hexagonal La₅Si₃Br (space group P6₃/mcm, hexagonal) by r2SCAN+rVV10 -> volume per atom 27.9 A^3/atom
Y3CoNi2Al3 (space group P-62m) by r²SCAN -> volume per atom 18.0 A^3/atom
trigonal SrLa₅Ga₅SiO₁₈ (space group P3, trigonal) by r²SCAN -> volume per atom 11.5 A^3/atom
Na4Sr4ZrTiO10 (space group P4) by r²SCAN -> volume per atom 14.3 A^3/atom